DFT results

Within DFT-r2SCAN, SrZn2 [Imma] (r2SCAN structure, axes a < c < b) is found to have a product of bulk resistivity and electron mean free path for current along a, with constant mean free path of 20.5 ×10⁻¹⁶ Ω m², a (ρ₀λ)_b, constant mean free path of 19.6 ×10⁻¹⁶ Ω m², a c-axis ρ₀λ figure of merit in the constant-mean-free-path approximation of 19.6 ×10⁻¹⁶ Ω m² and a ρλ product (constant mean free path, from the direction-averaged conductivity) of 19.9 ×10⁻¹⁶ Ω m².
Within r2SCAN+rVV10, the reaction O-H* + ZnEt2 → O-ZnEt* + C2H6 (ZnEt2 = diethylzinc) on amorphous Al2O3 with 7.2 OH per nm² (1.11 nm² cell) (remark: one patch of a glass that a learned potential made; the slab has a lower form) is found to have a H–C separation at the saddle point for the bond that forms of 1.48 Å, a Zn–O separation at the saddle point for the bond that forms of 2.74 Å, a d_TS(O–H) of the bond cleaved in the reaction of 1.21 Å, a d_TS(Zn–C) of the bond cleaved in the reaction of 2.09 Å, a lower bound on ν_imag of the transition state of 984 cm⁻¹ and a zero-point energy difference between the transition state and the separated reactants of -0.07 eV.
Within PBE0-D3(BJ), gaseous Pd(allyl)2 is found to have a dipole moment μ of 0.00 D, an E(HOMO) of -5.94 eV, a computed E_gap (HOMO-LUMO) of 5.53 eV, a zero-point correction of 370.5 kJ mol⁻¹, an entropy at 298 K and standard pressure of 366 J/(mol K) and a calculated harmonic wavenumber of the strongest IR absorption band of 468 cm⁻¹.
the gas-phase dissociative electron attachment e⁻ + AlMe(CF3) → Al(CF3) + CH3⁻ was studied in r2SCAN-D4//ωB97X-D3(BJ) (remark: not checked against measurements), where its 0 K thermochemical limit for the reaction equals 2.13 eV.
A C atom (bonded to O and 2 C; one of 6 alike) of gaseous tris(acetylacetonato)cobalt (Co(acac)3) (isolated molecule) was studied in RPBE ΔSCF on r2SCAN+rVV10 geometries, where its binding energy E_b of the carbon 1s level with respect to the vacuum level on a scale anchored to one measured peak equals 291.41 eV and its XPS chemical shift of C 1s vs. C bonded to 4 H in CH4(g) equals 0.57 eV.
The reaction Co* + 2 Cl* + CH4(g) → Co vacancy + CoCl(CH3)(g) + HCl(g) at a top Co atom (originally bonded to 5 Cl) on (10-14) surface of CoCl2 (1.49 nm² cell) was studied in RPBE//r2SCAN+rVV10 (remark: r2SCAN+rVV10 missed its lab check on which materials etch), where its energy change of the overall reaction per etched atom equals 2.74 eV.
A Ga atom (bonded to 4 O; 3.40 Å from the defect) at an O vacancy (charge +2; the missing O was bonded to 2 In and 1 Zn; nearest metals In at 2.5 Å, In at 2.5 Å, Zn at 2.6 Å, Ga at 2.7 Å and Ga at 3.4 Å) in a-InGaZnO (In:Ga:Zn = 2:1:1) was studied in LAK on r2SCAN geometries (remark: such values missed their lab check; a learned potential made the glass), where its C_Q(⁷¹Ga) equals 11.4 MHz.
Within scalar-relativistic r2SCAN, an isolated pair of neutral As and Zr atoms (lowest electronic state found, positive if the Zr end is positive) is found to have an electric dipole moment μ(r = 1.3 Å) of 1.65 D, an electric dipole moment μ(r = 1.4 Å) of -0.75 D, an electric dipole moment μ(r = 1.5 Å) of 0.22 D, an electric dipole moment μ(r = 1.6 Å) of 1.02 D, an electric dipole moment μ(r = 1.8 Å) of 3.21 D and an electric dipole moment μ(r = 2 Å) of 4.31 D.
Within LDA on r2SCAN+rVV10 geometries, a freestanding ZrO2 membrane with (101) faces and 8 cation layers, derived from the polar oIII polymorph (Pca2_1) (polar axis c, with 3 × (O replaced by 2 F) on each face per 37 Å² cell) (remark: not checked against measurements; it may have no barrier to the lower form; only metastable) is found to have an E_vac(P+ face) − E_vac(P− face) of -0.97 eV.
Within r2SCAN+rVV10, La,Ta-codoped polar orthorhombic ZrO2 (Pca2₁) with 6.25% La and 6.25% Ta on the cation sites ((001) film at -2% biaxial strain, one quasi-random Zr28La2Ta2O64 cell) (remark: not checked against measurements) is found to have a unit-cell edge length a of 5.185 Å, a lattice constant b of 4.995 Å and a cell parameter c of 5.189 Å.
Within PBEsol ΔSCF on r2SCAN+rVV10 geometries, an F atom (bonded to B; one of 2 alike) of intact adsorbed BF3 on bare a-InGaZnO4 surface (coverage 0.86 per nm²) (remark: its lab check passed, but had no case like this; one small patch, and a learned potential made the glass) is found to have a F 1s core-level binding energy (CLBE, from the surface's pre-adsorption vacuum level, aligned to one measured peak) of 691.66 eV.
Within transition-state theory on optB88-vdW//r2SCAN+rVV10, butyl(dimethylamino)dimethylsilane adsorbed on bare Cu(111) (1.48 nm² cell) (remark: not checked against measurements) is found to have an activation energy of non-dissociative desorption at 250 °C (Arrhenius) of 1.10 eV, a log10 of the molecular desorption rate constant in s⁻¹ at 150 °C of 6.2, a log10 of the molecular desorption rate constant in s⁻¹ at 250 °C of 8.8, a log10 of the molecular desorption rate constant in s⁻¹ at 350 °C of 10.4 and a log10 of the molecular desorption rate constant in s⁻¹ at 450 °C of 11.6.